Calculated properties

Q: What does PBEsol on r2SCAN+rVV10 geometries give for a free-standing (011) film of 8 cation layers cut from polar orthorhombic (Pca21) ZrO2 (polar axis c, with 3 HCl taken up on each face per 38 Å² cell) (remark: not checked against measurements; includes the effect of the field from its faces' net charge; it may have no barrier to the lower form; rough, as the bare film leaves this phase; only metastable)?
A: The ΔE_ads per HCl vs. the bare slab (exothermic if negative) is -0.981 eV.

Q: What does PBEsol on r2SCAN+rVV10 geometries give for an unsupported 6-cation-layer HfO2 (110) slab cleaved from the tetragonal P42/nmc phase (Miller indices referred to a 3.6 × 3.6 × 5.2 Å cell, NH substituted for O, 1 per 26 Å² surface cell on each side) (remark: not checked against measurements; the film left that phase as it relaxed, and what it became depends on the search; the bare film was held to its symmetry)?
A: The E(products) − E(reactants) per O replaced by NH when the bare slab reacts with NH3 and liberates H2O is 0.120 eV.

Task: estimate the r2SCAN on r2SCAN+rVV10 geometries result for a free-standing (001) film of 6 cation layers cut from polar orthorhombic (Pca21) Hf0.5Zr0.5O2 (polar axis c, Hf and Zr in alternate planes, with 1 HF taken up on each face per 26 Å² cell, faces named by its polarization as cut) (remark: not checked against measurements; the film left that phase as it relaxed, and what it became depends on the search; rough, as the bare film leaves this phase).
Answer: ΔE_ads per HF vs. the bare slab (exothermic if negative) -1.897 eV